At the HISS level, W on Hf's site in HfO2 (space group Pca21) (net spin 1 μB at charge +1 and 2 μB at charge 0) (remark: such values missed their lab check) shows an Eem for electron capture at q = +1 (vertical, if radiative) of 2.06 eV, an optical ionization energy (vertical) for electron detrapping from charge 0 of 4.13 eV, a vertical emission energy for radiative hole capture at charge state 0 of 2.84 eV and a vertical absorption energy for exciting a valence band electron to the defect at charge +1 of 4.90 eV.

At the r²SCAN level, a S-on-O substitution paired with a Ga vacancy defect in beta-gallium sesquioxide (space group C2/m, no. 12) (Ga site with 4 O neighbours at a mean 1.84 Å and O site with 3 Ga neighbours at a mean 1.87 Å, magnetic moment 0 μ_B at q = +1 and 1 μ_B at q = 0) (remark: one charge is never the lowest (negative U); the same atoms are lower as another defect; it has rearranged away from the named sites; the host also self-traps holes; such energies were too low in their lab check) shows a vertical emission energy for radiative hole capture at charge state 0 of 0.46 eV.

According to DD-r2SCAN, a Cd-on-Ga substitution paired with a Ga vacancy defect in GaN (gallium mononitride) (total spin moment of 2 μB in the -2 charge state and 1 μB in the -3 charge state) (remark: the pair isn't bound at some charges; such values missed their lab check) has an Eem for electron capture at q = -2 (vertical, if radiative) of 0.61 eV, an optical ionization energy (vertical) for electron detrapping from charge -3 of 1.87 eV, a vertical emission energy for radiative hole capture at charge state -3 of 1.83 eV and a vertical absorption energy for exciting a valence band electron to the defect at charge -2 of 3.08 eV.

According to r²SCAN, La on Hf's site in HfSiO4 (space group I41/amd) (net spin 1 μB at charge 0 and 0 μB at charge -1) (remark: less sure for a partly filled level; such energies were too low in their lab check) has an Eem for electron capture at q = 0 (vertical, if radiative) of 5.51 eV and a vertical absorption energy for exciting a valence band electron to the defect at charge 0 of 0.49 eV.

According to HISS, Pt on Zr's site in monoclinic ZrO2 (space group P21/c) (net spin 1 μB at charge +1 and 0 μB at charge 0) (remark: the host also self-traps holes; such values missed their lab check) has a vertical emission energy for radiative hole capture at charge state 0 of 0.18 eV and a vertical absorption energy for exciting a valence band electron to the defect at charge +1 of 2.44 eV.

At the r²SCAN level, an Al-on-Si substitution paired with a Si vacancy defect in 4H-carborundum (space group P6_3mc, no. 186) (on a hexagonal Si lattice site and a quasi-cubic Si lattice site, respectively, total spin moment 2 μB in the -1 charge state and 3 μB in the -2 charge state) (remark: the same atoms are lower as another defect; the spin is unsure; may be a broken-symmetry spin state; the pair isn't bound at some charges; such energies were too low in their lab check) shows an Eem for electron capture at q = -1 (vertical, if radiative) of 1.09 eV, an optical ionization energy (vertical) for electron detrapping from charge -2 of 1.52 eV, a vertical emission energy for radiative hole capture at charge state -2 of 1.09 eV and a vertical absorption energy for exciting a valence band electron to the defect at charge -1 of 1.52 eV.

At the HSE level, N at an interstitial site in ordered Hf0.5Zr0.5O2 (space group Pc, no. 7) (total spin moment of 0 μB in the -1 charge state and 1 μB in the -2 charge state) (remark: one charge is never the lowest (negative U); the host also self-traps holes; such energies were too low in their lab check) shows a vertical emission energy for radiative hole capture at charge state -2 of 1.23 eV.

According to HISS, B at a substitutional site paired with N at a substitutional site in Si (elemental silicon) (total spin moment of 0 μB in the 0 charge state and 1 μB in the -1 charge state) (remark: such values missed their lab check) has an Eem for electron capture at q = 0 (vertical, if radiative) of 0.13 eV, an optical ionization energy (vertical) for electron detrapping from charge -1 of 0.31 eV, a vertical emission energy for radiative hole capture at charge state -1 of 1.11 eV and a vertical absorption energy for exciting a valence band electron to the defect at charge 0 of 1.30 eV.